Simulation summary

tetragonal ZnCuO2 [#123] | PW91 | calculated electronic band gap: 0.00 eV